Calculated properties

## trigonal MoWSe2S2 in P3m1, periodic 2/2 multilayer
PBE+D3(BJ) results
ΔEf: -0.80 eV/atom

## tetragonal TiSiGe2 in P-4m2, periodic 2/2 multilayer
r²SCAN results
remark: doubtful: it includes the strain energy of another functional's geometry
ΔEf: 0.24 eV/atom

## orthorhombic Ga2Al2P3N in Amm2, periodic 1/1 multilayer
LDA results
ΔEf: -0.51 eV/atom

## orthorhombic Al2Ni2Cu3Ag in Pmm2
r²SCAN results
ΔEf: -0.18 eV/atom

## orthorhombic HgCdAs4 in F222, periodic 1/1 multilayer
r²SCAN results
ΔEf: -0.06 eV/atom

## WS2, two-dimensional (2D) nanosheet
PBE+D3(BJ) results
ΔEf: -0.86 eV/atom

## PtNiCu in P3m1
GGA-PBE results
remark: doubtful: it includes the strain energy of another functional's geometry
ΔEf: 0.00 eV/atom

## trigonal AuAgSrEuAs2 in P3m1, periodic 1/1 multilayer
rSCAN results
remark: doubtful: it includes the strain energy of another functional's geometry
ΔEf: -0.97 eV/atom

## cubic perovskite AlLaO3
GGA-PBE results
ΔEf: -3.31 eV/atom
experiment: AlLaO3 (perovskite, R-3c): formation enthalpy = -1801.6 kJ/mol, or -3.7345 eV/atom (298 K)

## FeCoPd2B4 in Pm
LDA results
ΔEf: -0.29 eV/atom

## tetragonal SnHfBaSrO6 in P4mm, periodic 1/1 multilayer
MACE-MPA-0 (machine-learned potential) results
ΔEf: -2.93 eV/atom

## monoclinic ZrHfS2SeTe in Cm, periodic 1/1 multilayer
rev-vdW-DF2 results
ΔEf: -1.40 eV/atom

## orthorhombic VHfSiGe in Pmm2
MS2 results
remark: doubtful: it includes the strain energy of another functional's geometry
ΔEf: -0.29 eV/atom

## orthorhombic Pd2GeSi in Pmn2_1
WC results
remark: doubtful: it includes the strain energy of another functional's geometry
ΔEf: -0.52 eV/atom

## In2AlGaO6 in R3, 1 + 1 superlattice
r²SCAN+D3(BJ) results
remark: doubtful: it includes the strain energy of another functional's geometry
ΔEf: -2.29 eV/atom

## rhombohedral PbCdCs2Br3Cl3 in R3m, periodic 1/1 multilayer
GGA-PBE results
remark: doubtful: it includes the strain energy of another functional's geometry
ΔEf: -1.56 eV/atom